At the r²SCAN with half a core hole level, an O atom (of a hydroxyl; neighbours Ga at 1.98 Å (which has 5 O), In at 2.20 Å (6 O), Zn at 2.30 Å (5 O); H at 0.969 Å; 0.97 Å from the defect) at interstitial H (charge +1; as a hydroxyl; nearest metals Zn at 2.5 Å, Ga at 2.5 Å, In at 2.6 Å, Zn at 2.6 Å and In at 2.9 Å) in InGaZnO₄ in the amorphous phase (broadening of 1 eV, energy axis shifted so the ZnO peak matches experiment) (remark: such values missed their lab check; a learned potential made the glass; includes a lasting rearrangement of the glass) shows an E_onset (O K-edge, σ = 0.25 Mb) of 533.84 eV, an O K-edge absorption centroid position in the 528–548 eV window of 540.09 eV, an E_peak (O K-edge XAS, peak 1 of 2) of 536.5 eV and an O K-edge absorption peak energy (2nd of 2 peaks) of 539.6 eV.